{"formula": "2H-MoTe2", "case": "arsenic incorporated on the tellurium sublattice, under the most favourable growth conditions for the dopant, Δμ_As = -0.19 eV and Δμ_Te = -0.2 eV relative to the elemental phases", "xc": "r2SCAN+rVV10 with HSE06 band edges", "remark": "not checked against measurements", "defect formation energy ΔH_D,q (q = 0, E_F = E_V) [eV]": 1.04, "defect formation energy ΔH_D,q (q = -1, E_F = E_V) [eV]": 1.18, "ΔH_f (E_F = E_VBM + E_g/2) [eV]": 0.58}
{"formula": "cubic In3AlAs4", "sg": "P-43m, cubic", "case": "chromium incorporated on the indium sublattice, ordered alloy, under the most favorable growth conditions for the defect, Δμ_Cr = -0.08 eV and Δμ_In = 0 eV relative to the elemental phases", "xc": "r2SCAN+rVV10 with HSE06 band edges", "remark": "the defect may not keep this charge in a larger cell; not checked against measurements", "defect formation energy ΔH_D,q (q = +2, E_F = E_V) [eV]": 1.75}